Simulation summary

| Compound | Symmetry | System | Functional | Remark | Surface energy [J/m2] |
|---|---|---|---|---|---|
| NiAuSn3(001) surface | P21/c | t_film = 8.4 Å | HSE06 hybrid DFT | doubtful: it includes the strain energy of another functional's geometry | 0.5 |